Computed values

r2SCAN predicts that K3Sr3OsO8 (R-3m) has a magnetization M of 0.07 μB per atom.
r2SCAN gives Eu2O2(SO4) (C2/c) a ħω_p of 0.25 eV, a Fermi velocity v_F (rms) of 0.69 ×10⁵ m/s, a ρλ of 624 ×10⁻¹⁶ Ω m², a minimum plasma energy ħω_p of 0.06 eV, a largest principal plasma frequency of 0.32 eV and a resistivity scaling figure of merit ρλ for the best axis of 378 ×10⁻¹⁶ Ω m².
r2SCAN gives La2NiAu (P21/m) a formation enthalpy of -0.55 eV/atom.
r2SCAN gives Mg14MnBi (P-6m2) a N_3d(E_F) of Mn in states/(eV·Mn atom) of 0.81, a N_6s(E_F) of Bi in states/(eV·Bi atom) of 0.010 and a N_6p(E_F) of Bi in states/(eV·Bi atom) of 0.39.
r2SCAN+U predicts that ZnNiAu2O6 (C2/c) has a N_3d(E_F) of Zn in states/(eV·Zn atom) of 0.10, a N_3d(E_F) of Ni in states/(eV·Ni atom) of 0.23, a N_5d(E_F) of Au in states/(eV·Au atom) of 0.35 and a N_2p(E_F) of O in states/(eV·O atom) of 0.48.
r2SCAN gives HfZrSb (P4/nmm) a perceptual lightness L* of 76, a redness (a*) of 1, a colour coordinate b* of 0.00 and a C*_ab of 1.
r2SCAN gives LaScS3 (Pnma) a La 5d orbital occupancy per atom of 1.7, a La 4f orbital occupancy per atom of 0.2, a mean energy of the filled lanthanum 4f states measured from the valence band edge of -1.52 eV, a Sc 3d orbital occupancy per atom of 1.6, a S 3p orbital occupancy per atom of 4.8 and a mean energy of the filled sulfur 3p states measured from the valence band edge of -2.04 eV.
r2SCAN predicts that Pt5SnGe (P4/mmm) has a Bader volume averaged over Pt sites of 18.0 Å^3, a Bader volume averaged over Sn sites of 13.5 Å^3 and a Bader volume averaged over Ge sites of 10.9 Å^3.
r2SCAN predicts that Cu2CoGeSe4 (I-4) has a volume per atom of 21.3 Å3/atom.
r2SCAN+U gives Rb4NaNi3F12 (Im-3m) a volume per atom of 13.9 Å3/atom.
r2SCAN predicts that ScZr2Al2 (P4/mbm) has a μ_Sc of 0.16 μB and a μ_Zr of 0.08 μB.
r2SCAN predicts that Ca2AgZn (Amm2) has a Bader volume averaged over Ca sites of 16.7 Å^3, a Bader volume averaged over Ag sites of 38.2 Å^3 and a Bader volume averaged over Zn sites of 34.6 Å^3.